Simulation summary

compound & case & theory & remark & result \\
\hline
anatase cell of 8 TiO$_2$ units with 1 of its titanium atoms replaced by germanium & stress-free, space group P-42m, the ideal anatase cell's axes a ≤ b, single domain at 0 K and fixed strain & DFT (LDA) & the same calculation in r2SCAN+rVV10 missed its lab check & effective dielectric constant along the b axis over a ±1 MV/cm field range 39.9; induced polarisation along the b axis at 1 MV/cm 3.45 μC/cm²; stored energy density U under an electric field of 1 MV/cm along b 1.71 J/cm³ \\
rutile TiO2 with 2 Y for Ti and 1 O vacancy in 8 formula units & lowest arrangement found, (110) film at -2% biaxial strain, space group P1, the ideal rutile cell's axes a ≤ b, single domain at 0 K and fixed strain & r2SCAN+rVV10 with PBEsol's Born charges and ε∞ & this method missed its lab check; for one orientation of the dopants; the cell is polar, so this may be a frozen ferroelectric's response; undoped rutile TiO2 comes out much too soft & cross-plane relative permittivity ε$_r$ from the D–E chord between ±1 MV/cm 14.9; induced polarization along the film normal at E = 1 MV/cm (stiffer bias polarity) 1.23 μC/cm²; out-of-plane energy storage density at 1 MV/cm (stiffer polarity) 0.61 J/cm³ \\
a (100) superlattice of rutile TiO2 and SiO2 & 1 and 1 cation planes in turn, stress-free, space group Cmmm, the ideal rutile cell's axes, single domain at 0 K and fixed strain & r2SCAN+rVV10 with PBEsol's Born charges and ε∞ & this method missed its lab check; undoped rutile TiO2 comes out much too soft & relative permittivity perpendicular to the layers, evaluated between ±1 MV/cm 26.2; induced polarization perpendicular to the layers at E = 1 MV/cm 2.23 μC/cm²; stored energy density ∫E dP from 0 to 1 MV/cm normal to the layers 1.12 J/cm³ \\
perovskite SrTiO$_3$ with 1 Sr replaced by La and 1 Ti by Al in a supercell of 4 formula units & most stable arrangement found, (001)-oriented film, +3% in-plane biaxial strain, P1 symmetry, pseudocubic a ≤ b, monodomain, clamped-cell response at 0 K & DFT (PBEsol) & the same calculation in r2SCAN+rVV10 missed its lab check; for one orientation of the dopants; the cell is polar, so this may be a frozen ferroelectric's response; omits the quantum motion that keeps real SrTiO3 non-polar & cross-plane relative permittivity ε$_r$ from the D–E chord between ±1 MV/cm 48.3; induced polarization along the film normal at E = 1 MV/cm (stiffer bias polarity) 4.06 μC/cm²; out-of-plane energy storage density at 1 MV/cm (stiffer polarity) 2.01 J/cm³ \\
Si-doped rutile TiO$_2$ (1 Si replacing Ti in 8 formula units) & (001)-oriented film under -2% biaxial strain, space group C2/m, axes of the ideal rutile cell with a ≤ b, single domain, 0 K, constant strain & DFT (LDA) & the same calculation in r2SCAN+rVV10 missed its lab check; undoped rutile TiO2 comes out much too soft & cross-plane relative permittivity ε$_r$ from the D–E chord between ±1 MV/cm 101; electric-field-induced polarisation normal to the film plane at 1 MV/cm 8.85 μC/cm²; stored energy density U (E = 1 MV/cm, out of plane) 4.36 J/cm³ \\
perovskite modification of LaAlO$_3$ & (111) film biaxially strained by 0%, C2/c structure, pseudo-cubic cell with a ≤ b ≤ c, single domain, clamped at constant strain, 0 K & DFT (PBEsol) & not checked against measurements & cross-plane relative permittivity ε$_r$ from the D–E chord between ±1 MV/cm 25.4; electric-field-induced polarisation normal to the film plane at 1 MV/cm 2.16 μC/cm²; stored energy density U (E = 1 MV/cm, out of plane) 1.08 J/cm³ \\
TiO$_2$ in the rutile structure & (101) film at -2% biaxial strain, space group P21/c, the ideal rutile cell's axes, single domain at 0 K and fixed strain & DFT (PBEsol) & the same calculation in r2SCAN+rVV10 missed its lab check; undoped rutile TiO2 comes out much too soft & cross-plane relative permittivity ε$_r$ from the D–E chord between ±1 MV/cm 314; electric-field-induced polarisation normal to the film plane at 1 MV/cm 27.67 μC/cm²; stored energy density U (E = 1 MV/cm, out of plane) 10.71 J/cm³ \\
(Gd, F) co-doped rutile TiO$_2$ with 1 Gd replacing Ti and 1 F replacing O in 8 formula units & minimum-energy configuration among those tried, relaxed to σ = 0, SG P1, ideal rutile axes a ≤ b, one domain, 0 K, constant strain & DFT (PBEsol) & the same calculation in r2SCAN+rVV10 missed its lab check; the cell is polar, so this may be a frozen ferroelectric's response; undoped rutile TiO2 comes out much too soft & effective dielectric constant along the c axis over a ±1 MV/cm field range 51.7; induced dipole moment per unit volume at 1 MV/cm along +c or −c, whichever is dielectrically stiffer 4.38 μC/cm²; dielectric energy density at 1 MV/cm along the stiffer of the ±c directions 2.17 J/cm³; field-induced polarization at 1 MV/cm along c (softer field polarity) 4.60 μC/cm²; capacitive energy density at a c-axis field of 1 MV/cm (dielectrically softer polarity) 2.32 J/cm³ \\
Ruddlesden-Popper Sr4Ti3O10 & (001) film at +0.5% biaxial strain, space group Cmc21, the ideal Ruddlesden-Popper cell's axes a ≤ b, single domain at 0 K and fixed strain & DFT (PBEsol) & the same calculation in r2SCAN+rVV10 missed its lab check; functionals disagree on whether it's polar; the cell is polar, so this may be a frozen ferroelectric's response; its symmetry isn't settled & cross-plane relative permittivity ε$_r$ from the D–E chord between ±1 MV/cm 37.6; electric-field-induced polarisation normal to the film plane at 1 MV/cm 3.24 μC/cm²; stored energy density U (E = 1 MV/cm, out of plane) 1.62 J/cm³ \\
anatase TiO2 with 2 Y for Ti and 1 Mo for Ti in 8 formula units & lowest arrangement found, stress-free, space group P1, the ideal anatase cell's axes a ≤ b, single domain at 0 K and fixed strain & DFT (PBEsol) & the same calculation in r2SCAN+rVV10 missed its lab check; the anatase cell is partly reconstructed; seems to include a switch that may be irreversible; the cell is polar, so this may be a frozen ferroelectric's response & effective dielectric constant along the b axis over a ±1 MV/cm field range 88.8; P$_{ind}$ along b (E = 1 MV/cm, stiffer sense) 3.66 μC/cm²; charged energy density for a b-axis field of 1 MV/cm with the dielectrically stiffer polarity 1.71 J/cm³; ΔP$_b$ from 0 to 1 MV/cm (E ∥ b, softer sense) 11.89 μC/cm²; energy storage density at 1 MV/cm along b, in the softer direction 2.44 J/cm³ \\
anatase TiO$_2$:Sr,H (1 Sr replacing Ti, 2 interstitial H, 16-formula-unit cell) & space group C2, lowest-energy configuration sampled, fully relaxed at zero pressure, a ≤ b in the parent anatase frame, single domain, strain held fixed, 0 K & DFT (PBEsol) & the same calculation in r2SCAN+rVV10 missed its lab check & effective dielectric constant along the b axis over a ±1 MV/cm field range 45.7; P$_{ind}$ along b (E = 1 MV/cm, stiffer sense) 3.96 μC/cm²; charged energy density for a b-axis field of 1 MV/cm with the dielectrically stiffer polarity 1.97 J/cm³; ΔP$_b$ from 0 to 1 MV/cm (E ∥ b, softer sense) 3.97 μC/cm²; energy storage density at 1 MV/cm along b, in the softer direction 1.98 J/cm³ \\
Al-doped rutile TiO$_2$ with 2 Al replacing Ti and 1 O vacancy per 8 formula units & most stable configuration found, fully relaxed cell, monoclinic Cm, parent rutile axes with a ≤ b, monodomain, constant strain, T = 0 K & DFT (LDA) & the same calculation in r2SCAN+rVV10 missed its lab check; a lower form of the rutile cell exists; undoped rutile TiO2 comes out much too soft & effective dielectric constant along the c axis over a ±1 MV/cm field range 66.2; induced dipole moment per unit volume at 1 MV/cm along +c or −c, whichever is dielectrically stiffer 5.57 μC/cm²; dielectric energy density at 1 MV/cm along the stiffer of the ±c directions 2.71 J/cm³; field-induced polarization at 1 MV/cm along c (softer field polarity) 5.98 μC/cm²; capacitive energy density at a c-axis field of 1 MV/cm (dielectrically softer polarity) 2.99 J/cm³ \\
perovskite SrTiO3 with 2 La for Sr and 2 Al for Ti in 8 formula units & one quasi-random cell, stress-free, space group Cm, pseudocubic axes a ≤ b ≤ c, single domain at 0 K and fixed strain & DFT (PBEsol) & the same calculation in r2SCAN+rVV10 missed its lab check; functionals disagree on whether it's polar; seems to include a switch that may be irreversible; the cell is polar, so this may be a frozen ferroelectric's response; omits the quantum motion that keeps real SrTiO3 non-polar & effective k value along a over ±1 MV/cm 141; induced polarization along the a axis at 1 MV/cm for the stiffer field polarity 9.39 μC/cm²; energy storage density at 1 MV/cm along the a axis, in the stiffer sense 3.83 J/cm³; induced polarization along the a axis at 1 MV/cm for the softer field polarity 15.42 μC/cm²; a-axis stored energy density U at 1 MV/cm for the softer polarity 3.82 J/cm³ \\
anatase TiO2 with 2 P for Ti and 2 N for O in 8 formula units & lowest arrangement found, stress-free, space group P21, the ideal anatase cell's axes a ≤ b, single domain at 0 K and fixed strain & r2SCAN+rVV10 with PBEsol's Born charges and ε∞ & this method missed its lab check & effective dielectric constant along the b axis over a ±1 MV/cm field range 27.1; P$_{ind}$ along b (E = 1 MV/cm, stiffer sense) 2.30 μC/cm²; charged energy density for a b-axis field of 1 MV/cm with the dielectrically stiffer polarity 1.14 J/cm³; ΔP$_b$ from 0 to 1 MV/cm (E ∥ b, softer sense) 2.33 μC/cm²; energy storage density at 1 MV/cm along b, in the softer direction 1.16 J/cm³ \\
8-formula-unit rutile TiO$_2$ cell containing 1 Mg in place of Ti and 1 more in interstitial positions & minimum-energy configuration among those tried, relaxed to σ = 0, SG P1, ideal rutile axes a ≤ b, one domain, 0 K, constant strain & r2SCAN+rVV10 with PBEsol's Born charges and ε∞ & this method missed its lab check; undoped rutile TiO2 comes out much too soft & effective dielectric constant along the c axis over a ±1 MV/cm field range 61.5; induced dipole moment per unit volume at 1 MV/cm along +c or −c, whichever is dielectrically stiffer 5.25 μC/cm²; dielectric energy density at 1 MV/cm along the stiffer of the ±c directions 2.59 J/cm³; field-induced polarization at 1 MV/cm along c (softer field polarity) 5.45 μC/cm²; capacitive energy density at a c-axis field of 1 MV/cm (dielectrically softer polarity) 2.73 J/cm³ \\
rutile TiO2 with 2 La for Ti and 1 O vacancy in 8 formula units & lowest arrangement found, (001) film at -2% biaxial strain, space group P1, the ideal rutile cell's axes a ≤ b, single domain at 0 K and fixed strain & DFT (PBEsol) & the same calculation in r2SCAN+rVV10 missed its lab check; the rutile cell is partly reconstructed; undoped rutile TiO2 comes out much too soft & cross-plane relative permittivity ε$_r$ from the D–E chord between ±1 MV/cm 27.3; induced polarization along the film normal at E = 1 MV/cm (stiffer bias polarity) 2.32 μC/cm²; out-of-plane energy storage density at 1 MV/cm (stiffer polarity) 1.15 J/cm³ \\
(Ta, N) co-doped rutile TiO$_2$ with 2 Ta replacing Ti and 2 N replacing O in 8 formula units & minimum-energy configuration among those tried, relaxed to σ = 0, SG P1, ideal rutile axes a ≤ b, one domain, 0 K, constant strain & DFT (PBEsol) & the same calculation in r2SCAN+rVV10 missed its lab check; the cell is polar, so this may be a frozen ferroelectric's response; undoped rutile TiO2 comes out much too soft & effective dielectric constant along the b axis over a ±1 MV/cm field range 169; P$_{ind}$ along b (E = 1 MV/cm, stiffer sense) 12.84 μC/cm²; charged energy density for a b-axis field of 1 MV/cm with the dielectrically stiffer polarity 5.92 J/cm³; ΔP$_b$ from 0 to 1 MV/cm (E ∥ b, softer sense) 16.86 μC/cm²; energy storage density at 1 MV/cm along b, in the softer direction 8.48 J/cm³ \\
perovskite modification of CaHfO$_3$ & (111) film biaxially strained by 0%, P21/c structure, pseudo-cubic cell with a ≤ b ≤ c, single domain, clamped at constant strain, 0 K & r2SCAN+rVV10 with PBEsol's Born charges and ε∞ & not checked against measurements & cross-plane relative permittivity ε$_r$ from the D–E chord between ±1 MV/cm 28.4; electric-field-induced polarisation normal to the film plane at 1 MV/cm 2.43 μC/cm²; stored energy density U (E = 1 MV/cm, out of plane) 1.20 J/cm³ \\
perovskite modification of BaTiO$_3$ & (110) film clamped to the lattice of SrRuO3, space group Amm2, pseudocubic axes a ≤ b, single domain at 0 K and fixed strain & DFT (LDA) & the same calculation in r2SCAN+rVV10 missed its lab check; the field probably drives it into or near another form; the cell is polar, so this may be a frozen ferroelectric's response & cross-plane relative permittivity ε$_r$ from the D–E chord between ±1 MV/cm 77.3; induced polarization along the film normal at E = 1 MV/cm (stiffer bias polarity) 4.81 μC/cm²; out-of-plane energy storage density at 1 MV/cm (stiffer polarity) 2.24 J/cm³ \\
Be-substituted rocksalt MgO (4 Be_Mg per 16-f.u. cell) & one quasi-random cell, (111) film at 0% biaxial strain, space group P1, pseudocubic axes a ≤ b ≤ c, single domain at 0 K and fixed strain & DFT (PBEsol) & not checked against measurements; for one orientation of the dopants; r2SCAN+rVV10 misses the rise in permittivity seen in real (Be,Mg)O films & cross-plane relative permittivity ε$_r$ from the D–E chord between ±1 MV/cm 9.58; electric-field-induced polarisation normal to the film plane at 1 MV/cm 0.76 μC/cm²; stored energy density U (E = 1 MV/cm, out of plane) 0.38 J/cm³ \\
perovskite modification of SrZrO$_3$ & (001) thin film, -2% in-plane biaxial strain, P21/m, pseudocubic setting with a ≤ b, single domain, clamped cell, 0 K & DFT (LDA) & not checked against measurements & cross-plane relative permittivity ε$_r$ from the D–E chord between ±1 MV/cm 39.0; electric-field-induced polarisation normal to the film plane at 1 MV/cm 3.36 μC/cm²; stored energy density U (E = 1 MV/cm, out of plane) 1.65 J/cm³ \\
perovskite GdScO3 & stress-free, space group Pnma, pseudocubic axes a ≤ b ≤ c, single domain at 0 K and fixed strain & DFT (PBEsol) & not checked against measurements & effective dielectric constant along the c axis over a ±1 MV/cm field range 28.5; electric-field-induced polarisation in the c direction at 1 MV/cm 2.43 μC/cm²; dielectric energy density at an applied field of 1 MV/cm in the c direction 1.22 J/cm³ \\
anatase TiO2 with 1 Hf for Ti in 8 formula units & (001) film at 0% biaxial strain, space group P-42m, the ideal anatase cell's axes a ≤ b, single domain at 0 K and fixed strain & DFT (PBEsol) & the same calculation in r2SCAN+rVV10 missed its lab check & cross-plane relative permittivity ε$_r$ from the D–E chord between ±1 MV/cm 26.7; electric-field-induced polarisation normal to the film plane at 1 MV/cm 2.27 μC/cm²; stored energy density U (E = 1 MV/cm, out of plane) 1.14 J/cm³ \\
Y-doped rutile TiO$_2$ with 1 Y replacing Ti and 1 interstitial Li per 8 formula units & minimum-energy configuration among those tried, relaxed to σ = 0, SG P1, ideal rutile axes a ≤ b, one domain, 0 K, constant strain & DFT (PBEsol) & the same calculation in r2SCAN+rVV10 missed its lab check; the cell is polar, so this may be a frozen ferroelectric's response; undoped rutile TiO2 comes out much too soft & effective dielectric constant along the c axis over a ±1 MV/cm field range 73.6; induced dipole moment per unit volume at 1 MV/cm along +c or −c, whichever is dielectrically stiffer 5.98 μC/cm²; dielectric energy density at 1 MV/cm along the stiffer of the ±c directions 2.90 J/cm³; field-induced polarization at 1 MV/cm along c (softer field polarity) 6.87 μC/cm²; capacitive energy density at a c-axis field of 1 MV/cm (dielectrically softer polarity) 3.51 J/cm³ \\
(Al, F) co-doped rutile TiO$_2$ with 1 Al replacing Ti and 1 F replacing O in 8 formula units & lowest-energy configuration found, (001) film under 0% biaxial strain, space group Cm, ideal rutile axes with a ≤ b, single domain at 0 K and constant strain & DFT (LDA) & the same calculation in r2SCAN+rVV10 missed its lab check; undoped rutile TiO2 comes out much too soft & cross-plane relative permittivity ε$_r$ from the D–E chord between ±1 MV/cm 108; induced polarization along the film normal at E = 1 MV/cm (stiffer bias polarity) 9.15 μC/cm²; out-of-plane energy storage density at 1 MV/cm (stiffer polarity) 4.37 J/cm³ \\
perovskite CaTiO3 with 2 Nb for Ti and 1 Ca vacancy in 8 formula units & lowest arrangement found, stress-free, space group P1, pseudocubic axes a ≤ b ≤ c, single domain at 0 K and fixed strain & r2SCAN+rVV10 with PBEsol's Born charges and ε∞ & this method missed its lab check; the cell is polar, so this may be a frozen ferroelectric's response; r2SCAN+rVV10 overestimates undoped CaTiO3's permittivity & effective k value along a over ±1 MV/cm 117; induced polarization along the a axis at 1 MV/cm for the stiffer field polarity 10.01 μC/cm²; energy storage density at 1 MV/cm along the a axis, in the stiffer sense 4.81 J/cm³; induced polarization along the a axis at 1 MV/cm for the softer field polarity 10.51 μC/cm²; a-axis stored energy density U at 1 MV/cm for the softer polarity 4.94 J/cm³ \\
anatase-phase TiO$_2$ with 2 Nd substituted for Ti and 1 O atom removed in a cell of 16 formula units & space group P1, lowest-energy configuration sampled, fully relaxed at zero pressure, a ≤ b in the parent anatase frame, single domain, strain held fixed, 0 K & r2SCAN+rVV10 with PBEsol's Born charges and ε∞ & this method missed its lab check; seems to include a switch that may be irreversible; the cell is polar, so this may be a frozen ferroelectric's response & effective dielectric constant along the b axis over a ±1 MV/cm field range 76.0; P$_{ind}$ along b (E = 1 MV/cm, stiffer sense) 4.00 μC/cm²; charged energy density for a b-axis field of 1 MV/cm with the dielectrically stiffer polarity 1.95 J/cm³; ΔP$_b$ from 0 to 1 MV/cm (E ∥ b, softer sense) 9.28 μC/cm²; energy storage density at 1 MV/cm along b, in the softer direction 2.20 J/cm³ \\
layered Ruddlesden-Popper perovskite Ba$_3$Sn$_2$O$_7$ & stress-free, space group I4/mmm, the ideal Ruddlesden-Popper cell's axes a ≤ b, single domain at 0 K and fixed strain & DFT (LDA) & not checked against measurements & effective dielectric constant along the b axis over a ±1 MV/cm field range 20.4; induced polarisation along the b axis at 1 MV/cm 1.72 μC/cm²; stored energy density U under an electric field of 1 MV/cm along b 0.86 J/cm³ \\
a (001) superlattice of perovskite SrTiO3 and CaZrO3 & 1 and 1 cation planes in turn, stress-free, space group Pc, pseudocubic axes a ≤ b, single domain at 0 K and fixed strain & DFT (LDA) & the same calculation in r2SCAN+rVV10 missed its lab check; the cell is polar, so this may be a frozen ferroelectric's response; omits the quantum motion that keeps real SrTiO3 non-polar & relative permittivity perpendicular to the layers, evaluated between ±1 MV/cm 80.1; polarization induced by 1 MV/cm (normal to the layers, in the stiffer sense) 5.91 μC/cm²; energy density stored at 1 MV/cm (normal to the layers, in the stiffer sense) 2.84 J/cm³; polarization induced by 1 MV/cm (normal to the layers, in the softer sense) 8.11 μC/cm²; energy density stored at 1 MV/cm (normal to the layers, in the softer sense) 4.35 J/cm³ \\
(Al, Ta) co-doped rutile TiO$_2$ with 1 Al and 1 Ta on Ti sites in 8 formula units & lowest-energy configuration found, (001) film under 0% biaxial strain, space group Cm, ideal rutile axes with a ≤ b, single domain at 0 K and constant strain & DFT (PBEsol) & the same calculation in r2SCAN+rVV10 missed its lab check; the cell is polar, so this may be a frozen ferroelectric's response; undoped rutile TiO2 comes out much too soft & cross-plane relative permittivity ε$_r$ from the D–E chord between ±1 MV/cm 108; induced polarization along the film normal at E = 1 MV/cm (stiffer bias polarity) 9.28 μC/cm²; out-of-plane energy storage density at 1 MV/cm (stiffer polarity) 4.61 J/cm³ \\
perovskite modification of BaTiO$_3$ & (001) thin film, -2% in-plane biaxial strain, P4mm, pseudocubic setting with a ≤ b, single domain, clamped cell, 0 K & DFT (LDA) & the same calculation in r2SCAN+rVV10 missed its lab check; the cell is polar, so this may be a frozen ferroelectric's response & cross-plane relative permittivity ε$_r$ from the D–E chord between ±1 MV/cm 26.9; induced polarization along the film normal at E = 1 MV/cm (stiffer bias polarity) 2.21 μC/cm²; out-of-plane energy storage density at 1 MV/cm (stiffer polarity) 1.06 J/cm³ \\
(Y, Cl) co-doped rutile TiO$_2$ with 1 Y replacing Ti and 1 Cl replacing O in 8 formula units & most stable configuration found, fully relaxed cell, monoclinic Cm, parent rutile axes with a ≤ b, monodomain, constant strain, T = 0 K & r2SCAN+rVV10 with PBEsol's Born charges and ε∞ & this method missed its lab check; the cell is polar, so this may be a frozen ferroelectric's response; its symmetry isn't settled; undoped rutile TiO2 comes out much too soft & effective dielectric constant along the b axis over a ±1 MV/cm field range 80.5; P$_{ind}$ along b (E = 1 MV/cm, stiffer sense) 6.96 μC/cm²; charged energy density for a b-axis field of 1 MV/cm with the dielectrically stiffer polarity 3.17 J/cm³; ΔP$_b$ from 0 to 1 MV/cm (E ∥ b, softer sense) 7.12 μC/cm²; energy storage density at 1 MV/cm along b, in the softer direction 3.31 J/cm³ \\